First-principles data

Task: estimate the Boltzmann equation in PET-OMat, on a structure that the potential relaxed and DFT didn't result for Ce₃N₄ (space group #166) (temperature: 300).
Answer: relative weight of the Wigner coherence term in κ_lat at 300 K (BTE with an ML interatomic potential) 10 %, τ_4ph⁻¹/τ_tot⁻¹ for heat-carrying phonons at T = 300 K (machine-learned potential, Boltzmann equation) 8 % and Λ at κ_cum/κL = 0.5 (MLP-based phonon BTE, 300 K) 15.9 nm

Task: estimate the Boltzmann equation in PET-MAD, on a structure that the potential relaxed and DFT didn't result for AlCuP₄Si₂ (space group #31) (temperature: 300).
Answer: relative weight of the Wigner coherence term in κ_lat at 300 K (BTE with an ML interatomic potential) 1 %, τ_4ph⁻¹/τ_tot⁻¹ for heat-carrying phonons at T = 300 K (machine-learned potential, Boltzmann equation) 6 % and Λ at κ_cum/κL = 0.5 (MLP-based phonon BTE, 300 K) 258.1 nm